According to r²SCANh, B1 cadmium(II) selenide (remark: without LO-TO splitting) has a highest phonon wavenumber at q = 0 (without LO–TO splitting) of 90 cm^-1. Experiment gives CdSe (phase not stated) a zone-centre TO phonon of 171 cm⁻¹ (77 K, A1, Raman scattering).
At the PBE0 level, calcite-type aluminium orthoborate (remark: without LO-TO splitting) shows a highest phonon wavenumber at q = 0 (without LO–TO splitting) of 1285 cm^-1.
According to DFT-r2SCAN, BaSrZn2O4 (Amm2, No. 38) (remark: without LO-TO splitting) has a highest phonon wavenumber at q = 0 (without LO–TO splitting) of 652 cm^-1.
According to DFT-r2SCAN, RbBaTiTaO6 (R3m, No. 160) (remark: without LO-TO splitting) has a highest phonon wavenumber at q = 0 (without LO–TO splitting) of 831 cm^-1.
At the DFT-HSE06 level, Cs2Al2GeTeO9 (P21/m, No. 11) (remark: without LO-TO splitting) shows a highest phonon wavenumber at q = 0 (without LO–TO splitting) of 961 cm^-1.
At the DFT-r2SCAN level, sodium niobium oxide (Pc, No. 7) (remark: without LO-TO splitting) shows a highest phonon wavenumber at q = 0 (without LO–TO splitting) of 917 cm^-1.
At the r²SCANh level, K7NaNb8O16F16 (Pm) (remark: without LO-TO splitting) shows a highest phonon wavenumber at q = 0 (without LO–TO splitting) of 976 cm^-1.
According to DFT-r2SCAN, Li4Ti3S8 (R-3m, No. 166) (remark: without LO-TO splitting) has a highest phonon wavenumber at q = 0 (without LO–TO splitting) of 387 cm^-1.
At the DFT-r2SCAN level, Hf3CO4 (Cmcm, No. 63) (remark: without LO-TO splitting) shows a highest phonon wavenumber at q = 0 (without LO–TO splitting) of 830 cm^-1.
At the r²SCANh level, La(N3)F2 (P21/m, No. 11) (remark: without LO-TO splitting) shows a highest phonon wavenumber at q = 0 (without LO–TO splitting) of 2263 cm^-1.
According to DFT-r2SCAN, MoO3 (Pmc21) (remark: without LO-TO splitting) has a highest phonon wavenumber at q = 0 (without LO–TO splitting) of 1025 cm^-1. When MoO3 (α, orthorhombic, Pnma) is measured, the highest zone-centre phonon is 995 cm⁻¹ (powder, Raman-active modes only, Raman scattering).
At the DFT-r2SCAN level, LiTiNbO5 (Cmc21, No. 36) (remark: without LO-TO splitting) shows a highest phonon wavenumber at q = 0 (without LO–TO splitting) of 817 cm^-1.